Task: estimate the rev-vdW-DF2 result for Sc in place of one Si atom in the top plane of the Ni/Si-terminated NiSi(010) surface (axes b < a < c).
Answer: Sc z-coordinate relative to the top atoms of the clean slab (positive towards vacuum) 0.38 angstrom, Sc offset from the lattice site 0.60 angstrom, closest scandium–nickel contact distance 2.51 angstrom, closest scandium–silicon contact distance 2.88 angstrom, Bader charge of the scandium atom 1.40 e and maximal displacement magnitude among host atoms 0.15 angstrom